- Mn2CoAs3 in P6_3/mmc, (10-12) slab: r2SCAN specific surface energy 1.1 J m⁻²
- CaHgO2 in R-3m: G0W0 with spin-orbit coupling theoretical energy gap 4.3 eV
- Heusler Fe2TiSn: r2SCAN density 8.01 g/cm^3, ΔE vs. competing phases 69 meV/atom, cohesive energy 4.43 eV/atom, DOS at the Fermi level 0.55 per eV per atom
- Ta2Ir2AlSb in I-42d: PBEsol formation enthalpy -0.6 eV/atom
- Rb4LiSc2CuP4 in I222: r2SCAN+rVV10 volume 26 A^3/atom
- LaGdUO6 in P-3m1: r2SCAN magnetic moment per atom 0.0 Bohr magnetons per atom
- SnAs2O7 in P2_1/c: r2SCAN formation enthalpy -1.5 eV/atom
- Cs2Ba in P6_3/mmc, (20-21) slab: r2SCAN+rVV10 (remark: perhaps lowered by a distortion) specific surface energy 0.2 J m⁻²
- PdTi2O6 in P4_2/mnm: r2SCAN magnetic moment per atom 0.0 Bohr magnetons per atom
- Rb2ZnH4 in Pnma, (010) slab: r2SCAN specific surface energy 0.3 J m⁻²
- HfZr3Fe6Al2 in R3m: r2SCAN B0 132 GPa
- W7Mo in Im-3m: r2SCAN shear elastic modulus 154 GPa, elastic modulus 397 GPa
- Hf4WC4N in I4/m: r2SCAN+rVV10 magnetic moment per atom 0.0 Bohr magnetons per atom
- NaLiCdSiSe4 in Pc: HSE06 theoretical minimum direct energy gap 2.66 eV, theoretical band gap including spin-orbit coupling 2.65 eV
- FeNi2Pd3 in Cmmm: r2SCAN volume 13 A^3/atom
- hafnium(IV) nitride in C2/m: r2SCAN formation enthalpy -1.9 eV/atom
- BaAcAgTe3 in Pnma: r2SCAN+rVV10 shear elastic modulus 17 GPa, elastic modulus 44 GPa
- Mg2Ni3P in R-3m: r2SCAN magnetic moment per atom 0.0 Bohr magnetons per atom
- SrPb2Bi in Cmcm: r2SCAN+rVV10 volume 33 A^3/atom
- ordered MoGe1.5Si0.5 in P4mm: r2SCAN formation enthalpy -0.2 eV/atom
- YCrTeO6 in P-31c: HSE06 theoretical energy gap 4.5 eV
- CaPaBi2 in R-3m: r2SCAN volume 34 A^3/atom
- defect chalcopyrite cadmium gallium selenide in I-4: r2SCAN+rVV10 magnetic moment per atom 0.0 Bohr magnetons per atom
- CaCN2 in R-3m: the study of doping limits (r2SCAN, against HSE06's band edges) CBM energy minus n-type Fermi-level pinning energy 0.00 eV, lowest Fermi level attainable by p-type doping, referenced to the VBM 0.97 eV
- Nb2MoCN2 in Amm2: PBEsol volume 10 A^3/atom
- lithium tetrachlorocuprate in Imma: r2SCAN+rVV10 (remark: the magnetic order is undecided) magnetic moment per atom 0.0 Bohr magnetons per atom
- barium cuprate in Cmcm: r2SCAN+U magnetic moment per atom 0.0 Bohr magnetons per atom
- Li17Al17As4Se8S20 in P-42m, neutral Al vacancy: r2SCAN vacancy-induced Δμ_tot 3 Bohr magnetons
- Ba4Sr3O2(O2)5 in C2/m: HSE06 magnetic moment per atom 0.0 Bohr magnetons per atom
- MgBeC in P6_3/mmc, (10-12) slab: r2SCAN specific surface energy 1.6 J m⁻²
- Zn3SnO2F6 in P2/m, (100) slab: r2SCAN+rVV10 semilocal ionization energy 8.55 eV, χ (semilocal DFT) 5.54 eV
- Pd9Zn9Si2 in I4mm: r2SCAN γ (most stable face and termination) 1.19 J m⁻²